Computed values

MnFe2Al (I4/mmm), Ge substituting for Al, 1 in 8 by EV93 (remark: doubtful) => net spin moment of the cell 0.351 μB, largest spin moment on one atom 2.412 μB
ZrCu2Ga (Fm-3m) by r²SCAN => density of states within about 0.2 eV of the Fermi level 0.278 states/eV per atom, mean Fermi velocity 7.955 10⁵ m/s
V2AlGa2 (P1) by PET-MAD-S 1.6 (machine-learned potential) => energy of mixing from V2Al3 and V2Ga3 in the C2/m structure -7.187 meV/atom
La2Zn2In3 (P21/m), Ga substituting for Zn, 1 in 8 by PBEsol => density of states within about 0.4 eV of the Fermi level 0.472 states/eV per atom
Sr2Mg6Sn3 (10-10) (P-62m), thickness t = 7.5 Å by r²SCAN (remark: doubtful) => density of states within about 0.2 eV of the Fermi level 0.310 states/eV per atom
Zr4TiNbN6 (P3m1) by r²SCAN => lattice constant a 3.183 Å, lattice constant c 15.60 Å
HfTa2Cr8Al (P3m1), neutral Ta-site vacancy (next to 3 Al, 12 Cr and 1 Ta), 36-atom supercell, elemental reference states by PBEsol => formation energy 5.3 eV
Cu2InAlTe4 (I-4) by r2SCAN-L => electron effective mass 0.10 m_e
Ac2O3 (actinium oxide) (P-3m1), N on the O site (6-fold site), site fraction 1/27 by MS1 => net spin moment of the cell 0.998 μB, largest spin moment on one atom 0.539 μB
Mg3PdAu (010) (Cmcm), thickness t = 7.9 Å by PET-OMat-S (machine-learned potential) => surface energy 0.6 J/m2
NaCrF6 (001) (Fm-3m), thickness t = 8.1 Å by r²SCAN => mean distance to the nearest neighbour 1.822 Å, distance between the film's outermost nuclei 7.741 Å, shortest distance between two atoms 1.707 Å
TeSe3O (P1), Bi on the Se site (site 4 of 6), site fraction 1/18 by r²SCAN => substitution energy 1.1 eV
Y2Rh3Ge (R-3m), Ca on the Y site, site fraction 1/8 by WC => density of states within about 0.4 eV of the Fermi level 0.541 states/eV per atom
NbWGe4 (C2/m), (110) surface, 12.4 Å film by SevenNet-l3i5 (machine-learned potential) => surface energy 1.0 J/m2
AlGaB4 (Immm) by TPSS => density of states within about 0.4 eV of the Fermi level 0.134 states/eV per atom
Zr3Fe2Ir (110) (P4/mmm), thickness t = 9.0 Å by r²SCAN => surface energy 1.8 J/m2
Cr2Rh5, (001)-oriented slab, thickness ≈ 10 Å, indexed as {11-23} in the underlying hexagonal cell, Au substituted for the outermost Rh by PBEsol (remark: doubtful) => density of states within about 0.2 eV of the Fermi level 1.162 states/eV per atom, spin polarisation near the Fermi level 5.28 %, largest spin moment on one atom 2.647 μB
CdHg4SeTe4 (Imm2) by Stillinger-Weber (force field) => shear modulus (Hill average) 16.12 GPa, Young's modulus (Hill average) 43.09 GPa, Poisson's ratio (Hill average) 0.337, longitudinal speed of sound in a polycrystal 2.924 km/s, transverse speed of sound in a polycrystal 1.450 km/s, elastic Debye temperature 151.7 K
SbP (antimony phosphide) (R3m), 2D slab, 5 layers thick by TPSS (remark: doubtful) => work function 3.8 eV
Pd6Sn2Si, (10-10)-oriented slab, around 12 Å in thickness, indices relative to the ordered structure's axes, outermost Pd exchanged for Ag by HISS+SOC => work function 4.5 eV
2H-barium nickelate (P63/mmc), Lu on the Ba site, site fraction 1/6 by HSE06 (remark: doubtful: the result may have an error that comes from the set-up or the analysis) => mean distance from the doped site to its 12 nearest neighbours 2.763 Å
CaPb4S5 (Immm), neutral Ca-on-Pb antisite (site 2 of 2), 30-atom supercell, elemental reference states by SCAN (remark: doubtful: it includes the strain energy of another functional's geometry) => formation energy -3.5 eV
Pd3Ni7 (P-6m2), Zn on the Ni site (site 4 of 4), 14.3% Zn substitution by PBEsol => density of states within about 0.4 eV of the Fermi level 1.405 states/eV per atom, spin polarisation near the Fermi level -50.35 %, net spin moment of the cell 3.847 μB, largest spin moment on one atom 0.778 μB
RbNa2ReO4 (I-4) by MACE-MPA-0 (machine-learned potential) => bulk modulus 37 GPa